Within DFT-r2SCAN, AlCuRu₂ (space group #139) (fixed Pt₂CuAl cell) is found to have a mean distance to the nearest neighbour of 2.638 Å and a mean distance from the Ru site to its 12 nearest neighbours of 2.701 Å. AgSn (space group #51) (fixed AgAl cell) was studied in DFT-PBEsol, where its mean distance to the nearest neighbour equals 2.740 Å and its mean distance from the Sn site to its 12 nearest neighbours equals 2.841 Å. Co₂GdSi₂ (space group #123) (fixed GdIr₂Si₂ cell) was studied in DFT-PBEsol, where its mean distance to the nearest neighbour equals 2.486 Å and its mean distance from the Co site to its 4 nearest neighbours equals 2.317 Å. Within DFT-HSE06, O₅SeSrZn (space group #15) (fixed SrZnTeO₅ cell) is found to have a mean distance to the nearest neighbour of 1.928 Å and a mean distance from the Se site to its 6 nearest neighbours of 1.844 Å. Ba2RuTlO6 (space group Fm-3m) (on the lattice of Ba2RuAlO6) was studied in DFT-HSE06, where its mean distance to the nearest neighbour equals 2.066 Å and its mean distance from the Tl site to its 6 nearest neighbours equals 2.072 Å. germanium phosphide (space group #166) (fixed SiP cell) was studied in r2SCAN+D3(BJ), where its mean distance to the nearest neighbour equals 2.298 Å and its mean distance from the Ge site to its 4 nearest neighbours equals 2.331 Å. Within DFT-r2SCAN, niobium (space group #229) (ε = +1.5% along [001], all other strain components zero) is found to have a mean distance to the nearest neighbour of 2.874 Å, a shortest distance from Nb to its first shell of neighbours of 2.874 Å and a longest distance from Nb to its first shell of neighbours of 2.874 Å. HfV2SiC4 (space group P3m1) (on the lattice of HfCr2SiC4) was studied in DFT-r2SCAN, where its mean distance to the nearest neighbour equals 1.903 Å and its mean distance from the V site to its 4 nearest neighbours equals 1.916 Å. Within HSE06+D3, 3R-MoSe2 (space group R3m) (-3% uniaxial strain along [11-20], other dimensions held) is found to have a mean distance to the nearest neighbour of 2.489 Å, a shortest distance from Se to its first shell of neighbours of 2.489 Å and a longest distance from Se to its first shell of neighbours of 2.509 Å. Within r2SCAN+D3(BJ), Hf₂S₄SeSnTe (space group #8) (sheared by +3.38% between the [100] and [010] axes) is found to have a mean distance to the nearest neighbour of 2.568 Å, a shortest distance from Te to its first shell of neighbours of 2.883 Å and a longest distance from Te to its first shell of neighbours of 2.985 Å. In3Al2As5 (space group I-4m2) (on the lattice of In3Al2P5) was studied in DFT-r2SCAN, where its mean distance to the nearest neighbour equals 2.466 Å and its mean distance from the As site to its 4 nearest neighbours equals 2.484 Å. Mg2AlGa3O8 (space group R-3m) (+4.5% shear strain between [11-20] and [1-100]) was studied in DFT-r2SCAN, where its mean distance to the nearest neighbour equals 1.948 Å, its shortest distance from Al to its first shell of neighbours equals 1.928 Å and its longest distance from Al to its first shell of neighbours equals 1.939 Å. CdPb₃Se₂Te₂ (space group #160) (fixed Hg₃CdSe₂Te₂ cell) was studied in DFT-r2SCAN, where its mean distance to the nearest neighbour equals 2.798 Å and its mean distance from the Pb site to its 4 nearest neighbours equals 2.889 Å. Within DFT-r2SCAN, AgGeY₂ (space group #38) (fixed Y₂AgSi cell) is found to have a mean distance to the nearest neighbour of 2.893 Å and a mean distance from the Ge site to its 9 nearest neighbours of 2.999 Å. IrNiW₆ (space group #200) (fixed Nb₆IrNi cell) was studied in DFT-r2SCAN, where its mean distance to the nearest neighbour equals 2.629 Å and its mean distance from the W site to its 14 nearest neighbours equals 2.970 Å. Within DFT-PBEsol, AuLuSi (space group #186) (fixed LaAuSi cell) is found to have a mean distance to the nearest neighbour of 2.747 Å and a mean distance from the Lu site to its 12 nearest neighbours of 3.254 Å.